Simulation summary

| crystal | symmetry | case | method | remark | result |
|---|---|---|---|---|---|
| MgAs<sub>4</sub> | P4<sub>1</sub>2<sub>1</sub>2 | temperature: 900, bands: hse06, carriers: electrons, doping: 19 | strained cells' levels (r2SCAN, without spin-orbit coupling) | - | electrons' deformation potential 1.5 eV |
| PbCuScTe<sub>3</sub> | Cmcm | - | r2SCAN+rVV10 | - | formation energy -0.76 eV/atom |
| Sr4Al6WO16 | I-4 | - | HSE06 | - | calculated band gap 5.21 eV |
| VO<sub>2</sub>Cl | Pnma | - | HSE06 | - | calculated least direct gap 3.48 eV |
| SrAg<sub>2</sub>SiS<sub>4</sub> | I222 | - | r2SCANh | - | formation energy -1.05 eV/atom |
| ordered Na<sub>0.5</sub>Li<sub>0.5</sub>GaTe<sub>2</sub> | I-4 | - | r2SCAN+rVV10 with the gap of HSE06, with independent particles | - | film's extinction coefficient k at 248 nm 1.66; film's refractive index n at 248 nm 2.80 |
| KNaNi2O4 | P1 | temperature: 300 | r2SCAN+U | without scattering by spins | lattice thermal conductivity in its best direction at 300 K by the Boltzmann equation in r2SCAN+U 4.86 W/(m K); mean lattice thermal conductivity with one isotope of each element at 300 K by the Boltzmann equation in r2SCAN+U 2.41 W/(m K); lattice thermal conductivity along a at 300 K by the Boltzmann equation in r2SCAN+U 1.25 W/(m K); lattice thermal conductivity along b at 300 K by the Boltzmann equation in r2SCAN+U 1.28 W/(m K); lattice thermal conductivity along c at 300 K by the Boltzmann equation in r2SCAN+U 4.86 W/(m K) |
| Ta<sub>2</sub>Zn<sub>3</sub>Al<sub>14</sub>Ge | R-3m | wavelength: 633, thickness: 10 | PBEsol | - | mean absorption of a small sphere in water from 400 to 700 nm 6.3 μm² per μm³; mean absorption of a small sphere in water from 700 to 1350 nm 1.2 μm² per μm³; mean ε2 of the transitions between bands from 800 to 2500 nm 123.5 |
| TlBiSb | Imm2 | - | r2SCAN, intrinsic part, bands filled at 300 K | - | spin Hall conductivity in r2SCAN 255 ħ/e S/cm; spin Hall conductivity in r2SCAN with the spin along its own flow 201 ħ/e S/cm |
| YGaGe | Cmcm | - | r2SCAN | - | density 6.25 g/cm³; energy above competing phases 60 meV/atom; cohesive energy 4.29 eV/atom; states at Fermi level 0.29 per eV per atom |
| MnPtAs | F-43m | - | r2SCAN | - | volume 17.9 Å³/atom |
| ordered In<sub>0.2</sub>Al<sub>0.8</sub>As(011) slab | C222<sub>1</sub> | - | r2SCAN+rVV10 | - | surface energy 0.91 J/m2 |
| Zr<sub>6</sub>Ta<sub>2</sub>O<sub>17</sub> | Ima2 | - | r2SCAN | - | volume 10.9 Å³/atom |
| Sc15Ti16N32 | P-4m2 | wavelength: 633, thickness: 10 | r2SCAN | - | least plasma energy over polarisations 3.14 eV; ratio of the second-greatest to the greatest of the three principal plasma energies 1; width of the clear window above the lowest plasmon 0.00 eV; reflectance at 633 nm 8 %; plasmonic quality −ε1/ε2 at 633 nm 0.00; lightness L* 49 |
| LiNi3Zn2 | P-3m1 | - | r2SCAN | - | magnetic moment 0.00 μB/atom |
| MgAu<sub>2</sub>O<sub>4</sub> | C222<sub>1</sub> | - | r2SCAN | - | magnetic moment 0.00 μB/atom |
| BaSn2Te2Se | I4/mmm | - | r2SCAN+rVV10 | - | density 5.85 g/cm³; energy above competing phases 51 meV/atom; cohesive energy 3.75 eV/atom |
| ordered Sr<sub>0.5</sub>Ca<sub>0.5</sub>MnBiH | Pmma | - | HSE06 | - | largest atomic moment 4.44 μB; magnetisation 0.00 T |
| Cs<sub>2</sub>PbSnBi<sub>2</sub> | P2<sub>1</sub>2<sub>1</sub>2<sub>1</sub> | - | r2SCAN | - | volume 48.4 Å³/atom |
| OsSiS | Pmn2<sub>1</sub> | - | HSE06 | - | calculated band gap 1.47 eV |
| TiFe8Ru2Si9 | R-3m | - | PBEsol | - | volume 10.8 Å³/atom |
| FeZn | P4/mmm | - | r2SCAN | - | magnetic moment 1.26 μB/atom |
| HfSnO4 | Cmmm | temperature: 300 | Boltzmann equation in PET-MAD, on a structure that the potential relaxed and DFT didn't | - | share of the lattice thermal conductivity that is tunnelling between modes at 300 K by the Boltzmann equation in a learned potential 0.68 %; share of the heat-carrying phonons' scattering that is by four-phonon collisions at 300 K by the Boltzmann equation in a learned potential 4.1 %; free path beyond which half of the heat is carried at 300 K by the Boltzmann equation in a learned potential 68.6 nm; lattice thermal conductivity along a at 300 K by the Boltzmann equation in a learned potential 24.59 W/(m K); lattice thermal conductivity along b at 300 K by the Boltzmann equation in a learned potential 26.53 W/(m K); lattice thermal conductivity along c at 300 K by the Boltzmann equation in a learned potential 44.56 W/(m K) |
| LiCaMgAlS4 | Pc | (010) surface | PBEsol | - | ionization potential 5.42 eV |
| Zn<sub>4</sub>BeO<sub>5</sub> | I-4 | - | TASK | - | calculated excess of the least direct gap over the band gap in TASK 0.00 eV |
| LiCaCuSiS<sub>4</sub>(10-10) slab | P3<sub>1</sub> | - | r2SCAN | - | surface energy 0.44 J/m2 |
| MgZnO2 | P3m1 | - | PBEsol | - | volume 11.8 Å³/atom |
| Re3Ni | Pm-3m | element: Ni | PBEsol, harmonic | - | root-mean-square displacement of Ni along one axis at 298 K by PBEsol 0.059 Å |
| In<sub>2</sub>GaSiS<sub>3</sub> | P-3m1 | - | r2SCAN with independent particles and HSE06's gap | - | spread of the onset of absorption between polarisations 1.63 eV; electronic permittivity by independent particles 7.23; limiting solar efficiency of a film 500 nm thick 23.3 %; absorption coefficient at 589 nm 1.46 per μm |
| Tl<sub>2</sub>Ca<sub>2</sub>O<sub>5</sub>(001) slab | Cmcm | - | r2SCAN | - | surface energy 0.96 J/m2 |
| Ca<sub>2</sub>MoO<sub>5</sub> | C2 | - | Boltzmann equation in r2SCAN | - | share of the lattice thermal conductivity that is tunnelling between modes at 300 K by the Boltzmann equation in r2SCAN 5.08 %; ratio of the best direction's lattice thermal conductivity to the worst's at 300 K by the Boltzmann equation in r2SCAN 1.69; lattice thermal conductivity in its worst direction at 300 K by the Boltzmann equation in r2SCAN 3.86 W/(m K); mean width of the phonons, as a share of their frequency, at 300 K by the Boltzmann equation in r2SCAN 2.42 %; mean lattice thermal conductivity at 300 K by the Boltzmann equation in r2SCAN 4.93 W/(m K); mean lattice thermal conductivity in r2SCAN at 300 K in grains of 20 nm 2.4 W/(m K) |
| Pb<sub>3</sub>BiAuS<sub>5</sub> | Cm | - | HSE06 | - | calculated least direct gap 1.44 eV |